1. orthorhombic molybdenum nitride Mo5N8 (001) (Cmcm), slab: large: r²SCAN H adsorption energy (r2SCAN) -1.41 eV